Calculated properties

YAuZnIn [F-43m], on the lattice of ScAuZnIn
functional: LDA
density of states within about 0.2 eV of the Fermi level: 0.274 states/eV per atom
mean Fermi velocity: 9.603 10⁵ m/s

YZrTe [P4/nmm]
functional: PBEsol
resistivity times mean free path, ρλ (along c): 37.79 10⁻¹⁶ Ω m²

beta-Ca3N2
functional: r2SCAN
mean electronic relative permittivity: 6.006
long-wavelength refractive index (mean over directions): 2.451

MgCoMn3O8 [P63mc]
functional: r²SCAN0
remark: not the ground state
volume: 10.0 Å³ per atom

O7Pb2SrZr [C2]
functional: r2SCAN
remark: without LO-TO splitting
top optical phonon: 696 cm⁻¹

Te2TlY [R3m], in the unit cell of TlBiTe2
functional: LDA
remark: without LO-TO splitting
top optical phonon: 168 cm⁻¹

LaMn2P4Rh2Y [C222]
functional: MACE-MPA-0 (machine-learned potential)
bulk modulus: 112 GPa

In2Si [I4/mcm]
functional: r²SCAN+D3(BJ)-ATM
volume: 22.4 Å³ per atom

Cl2H4LuS4Y [Pm]
functional: HSE06
calculated band gap: 3.36 eV

S [Cmme]
functional: HSE06+D3
lattice constant a: 3.850 Å
lattice constant b: 10.15 Å
lattice constant c: 5.373 Å
density: 2.029 g/cm³
mean distance to the nearest neighbour: 1.861 Å
shortest distance from S to its first shell of neighbours: 1.861 Å
lab value: S (Fddd): density 2.06 g/cm³ (specific gravity)

SbAsS2F2 [Pmn21]
functional: r²SCAN+D3(BJ)
remark: without LO-TO splitting
top optical phonon: 394 cm⁻¹

As2Ga3P [P6_3mc]
functional: PBEsol
volume: 21.8 Å³ per atom

B2CaHfO6 [R-3c], (0001) in-plane biaxial strain of -2.4%
functional: PBEsol
volume: 11.0 Å³ per atom

InGa2AlAs4 [P-42m]
functional: PET-MAD-S 1.6 (machine-learned potential)
mean lattice thermal conductivity at 300 K: 21.80 W/(m K)
lattice thermal conductivity across the c axis at 300 K: 21.57 W/(m K)
lattice thermal conductivity along the c axis at 300 K: 22.26 W/(m K)
mean lattice thermal conductivity at 300 K with a single isotope of each element: 22.01 W/(m K)

Sr5In [R32]
functional: PBEsol
volume: 43.6 Å³ per atom

Mg3ZnO4 [P3m1], +1.5% biaxial strain in the (0001) plane
functional: PET-OMat-S (machine-learned potential)
mean lattice thermal conductivity at 300 K: 33.82 W/(m K)
lattice thermal conductivity across the c axis at 300 K: 41.58 W/(m K)
lattice thermal conductivity along the c axis at 300 K: 18.30 W/(m K)
mean lattice thermal conductivity at 300 K with a single isotope of each element: 36.24 W/(m K)

Cs2TaSI5 [I4mm]
functional: MACE-MPA-0 (machine-learned potential)
volume: 49.3 Å³ per atom

AgCu2Hf3 [Cmm2]
functional: LDA
density of states within about 0.4 eV of the Fermi level: 0.523 states/eV per atom

C16 NiZr2, [110] axis strained uniaxially by +0.75%
functional: HSE06
remark: without LO-TO splitting
top optical phonon: 206 cm⁻¹

F8SiSr2 [C2/m], [001] axis strained uniaxially by +3%
functional: SevenNet-l3i5 (machine-learned potential)
energy relative to the unstrained cell: 3.892 meV/atom
uniaxial stress, positive in tension: 2.720 GPa

HfPtSi [F-43m], at 7.5 GPa
functional: RS-DDH
calculated smallest direct gap: 2.564 eV

B3In2P5 [Imm2]
functional: HSE06
remark: doubtful: it includes the strain energy of another functional's geometry
energy of formation: -0.11 eV per atom

Si3Sn [Imm2], [001] axis strained uniaxially by +1.6%
functional: r²SCAN+rVV10
energy relative to the unstrained cell: 2.534 meV/atom
uniaxial stress, positive in tension: 2.188 GPa

OSSe2Si2 [C2]
functional: PBEsol
highest zone-centre vibration of the computed cell: 972.9 cm⁻¹
energy of mixing from Si2S3O and Si2Se3O in the C2 structure: 1.777 meV/atom